Within BLYP, D022 VPt₃ is found to have a spin contribution to the V magnetic moment of 1.05 μB and a spin contribution to the Pt magnetic moment of 0.06 μB. Measurements on VPt3 (phase not stated) find an ordered moment of 1 μB (for V, 1.7 K, atomically ordered).
Within RPBE, VCl3 (R-3) (remark: it relaxed far from the starting structure) is found to have a spin contribution to the V magnetic moment of 1.80 μB.
Within HSE06, VAu₂ (Cmcm, No. 63) is found to have a spin contribution to the V magnetic moment of 2.42 μB.
1T-VSe2 (P-3m1) was studied in OFR2, where its spin contribution to the V magnetic moment equals 0.95 μB.
calcite-type vanadium(III) borate was studied in PBE+U, where its spin contribution to the V magnetic moment equals 1.61 μB.
MoPt2-type VPt2 (Immm) was studied in BLYP, where its spin contribution to the V magnetic moment equals 0.00 μB.
Within OFR2, VCo₃ (P6₃/mmc, No. 194) is found to have a spin contribution to the V magnetic moment of 0.00 μB and a spin contribution to the Co magnetic moment of 0.00 μB.